Computed values

PBE run on zinc chloride, atomically thin sheet, in-plane strain: -2%, biaxial finished: ΔE vs. the undeformed cell = 6.276 meV per atom, mean in-plane stress (σxx + σyy)/2 (negative in compression) = -1.245 N/m
LDA run on Fe [Fm-3m] finished: density of electronic states g(E) within roughly 0.2 eV on either side of the Fermi level = 1.569 states/eV per atom, Fermi velocity averaged over the Fermi surface = 3.890 10⁵ m/s, modulus of rigidity (Hill average) = 200.6 GPa, E_VRH = 504.0 GPa; vs lab value: Fe (Im-3m): shear modulus = 82 GPa (polycrystal, electrolytic); Fe (bcc, Im-3m): Young's modulus = 200 GPa (average)
PET-OMat-S (machine-learned potential) run on VBiCa2O6 [#87] finished: V/N = 13 Å³/atom
HSEsol run on tungsten trisulfide [#113] finished: calculated energy band gap = 1.8 eV